First-principles data

reaction MoCp(NO)* → Mo(NO)* + (Cp)* on Mo(111) by harmonic transition-state theory on r2SCAN+rVV10//rev-vdW-DF2 (remark: the same calculation in rev-vdW-DF2 missed its lab check on barriers; a reactant or product has no intact minimum) => log10 of the backward rate constant in s⁻¹ (300 °C, per site at unit coverages) 8.8